## fluorite-type barium difluoride, at 6 gigapascals
GGA-PBEsol results
unit cell dimension a: 5.971 Å
crystallographic density Dx: 5.471 g/cc
avg. NN distance rNN: 2.585 Å
distance from barium to the closest atom in its first coordination shell: 2.585 Å
distance from Ba to its farthest first-shell neighbor: 2.585 Å
relative volume variation: -7.635 %
experiment: BaF2 (Fm-3m) at ambient pressure: density = 4.89 g/cm³ (printed as specific gravity); BaF2 (cubic, Fm-3m) at ambient pressure: a = 6.2 Å (300 K)